DFT results

r²SCAN+U, with HSE06's ε∞ gives NaCr(SeO₃)₂ (space group P3, #143) a largest longitudinal piezoelectric voltage coefficient of 119.1 mV m/N, a largest coupling of a longitudinal thickness vibration of 7.2 %, a largest coupling of a shear thickness vibration of 8.3 % and a largest harvesting figure e31,f²/ε of 1.1 GPa.
r²SCAN+U, with HSE06's ε∞ predicts that MgNiP₂O₇ (space group P1, #1) has a largest longitudinal piezoelectric voltage coefficient of 108.2 mV m/N.